Computed values

Crystal & Symmetry & Case & Theory & Configurational energy relative to the ordered R3m structure containing 25% unlike pairs [meV atom⁻¹] \\
\hline
TiSiC2 & R3m & R3m order with 38% unlike pairs & r2SCAN meta-GGA & 22.34 \\
Zn2SeTe & R3m & R3m order with 38% unlike pairs & r2SCAN meta-GGA & 0.956 \\
Cd$_2$STe & R3m, rhombohedral & 50% unlike-species pairs, R3m ordering & BEEF-vdW & 2.580 \\